Computed values

Within DFT-HSE06, neutral Vac_Al (site 1 of 4) in TiAg2Al9 [P4/mmm] (48-atom supercell, referenced to the pure elements) (remark: doubtful: it includes the strain energy of another functional's geometry) is found to have a defect formation energy of 0.65 eV.
Zn substituting for Pt in fluorite-type PtSn2 [Fm-3m] (1 in 8) was studied in vdW-DF3-opt1 (remark: doubtful), where its density of states within about 0.4 eV of the Fermi energy equals 0.418 states/eV per atom.
Within DFT-PBEsol, a (10-10)-oriented slab of Pt (thickness ≈ 10 Å) is found to have an E_vac − EF of 5.63 eV.
Within DFT-PBEsol, C_As in Ba2MgAs2 [Ibam] (1 of 12 replaced) (remark: doubtful: it relaxed to a cell whose proportions differ from the given one's by over 8%) is found to have a net spin magnetic moment per cell of 1 μ_B and a maximum local spin moment of 0.487 μ_B.
LaRh6Sn4 [P-6m2] was studied in DFT-PBEsol, where its density of states within about 0.4 eV of the Fermi energy equals 0.487 states/eV per atom, its G_Hill equals 53.39 GPa, its Young's modulus (Voigt–Reuss–Hill average) equals 144.4 GPa, its C11 equals 227.6 GPa, its C12 equals 137.4 GPa and its C13 equals 130.8 GPa.
Within HISS, the BaSr3S4(110) surface [P4/mmm] (t_film = 9.1 Å) is found to have an electron affinity of 1.48 eV.
Within CAM-B3LYP, neutral Vac_C (site 4 of 4) in Si8C7Ge [Amm2] (32-atom supercell) (remark: doubtful) is found to have a calculated occupied-unoccupied gap of 0.000 eV.
Within DFT-HSE06, W_Ti in tetragonal BaTiO3 (1 of 8 replaced) (remark: doubtful) is found to have a net spin magnetic moment per cell of 0.500 μ_B and a maximum local spin moment of 0.141 μ_B.